Computed values

According to DFT (r2SCAN), an O atom (neighbours Ga at 1.83 Å (which has 5 O), Zn at 1.92 Å (4 O), In at 2.08 Å (3 O); 4.94 Å from the defect) at an O vacancy holding one H (charge 0; as H on metal; the missing O was bonded to 2 Ga and 1 Zn; nearest metals Zn at 1.8 Å, Ga at 2.0 Å, Ga at 2.8 Å, Ga at 3.7 Å and Ga at 4.0 Å) in amorphous InGaZnO4 of low density (5.24 g/cm³) (remark: not checked against measurements; a learned potential made the glass; this form is never the stable one in HSE06) has an isotropic ¹⁷O hyperfine coupling of -71.0 MHz, a principal ¹⁷O hyperfine value (smallest in size) of -58.0 MHz, a principal ¹⁷O hyperfine value (middle in size) of -59.0 MHz and a principal ¹⁷O hyperfine value (largest in size) of -96.0 MHz.